DFT results

compound  space group  method  result
monoclinic CaYTi₂O₆  Pc, no. 7  r²SCAN+U  cell volume per atom 11.4 A^3/atom
monoclinic CeScCdH₇  Cm, no. 8  r²SCAN+rVV10  crystal density 4.98 g/cm³; formation energy with respect to competing phases 141 meV per atom; cohesive energy per atom 2.99 eV per atom; N(EF) 0.15 per eV per atom